DFT results

According to r2SCAN+rVV10, antipolar orthorhombic Pbca HfO2 with 3.12% uncompensated O vacancies on the O sites (constrained to polar-phase (111) (ε_biaxial = +2%), own most stable orientation, Hf32O62 per cell) has a mean Bader charge of Hf of 2.65 e and a mean Bader charge of O of -1.37 e.